First-principles data

Pb3Bi (space group Pm-3m, #221); linear response in LDA; maximum Stoner factor 0.24